DFT (r2SCAN) gives the (010) Rb2Zn3O4 surface (C2/c) a specific surface energy of 0.47 J/m^2.
r2SCAN+rVV10 gives Rb3Al11O18 (Cm) a net magnetic moment μ of 0.00 μB/atom.